r2SCAN+rVV10 gives a (110) superlattice of perovskite SrZrO3 and BaZrO3 (1 and 1 cation planes in turn, stress-free, space group P42/nmc) (remark: not checked against measurements) an effective coordination number (ECoN) of Ba of 10.6, a maximum Ba displacement from the ideal position of 0.08 Å, an avg. bond distance for Zr of 2.099 Å, a minimum Zr bond distance d_min of 2.095 Å, an effective coordination number (ECoN) of Zr of 6 and a maximum Zr displacement from the ideal position of 0.00 Å.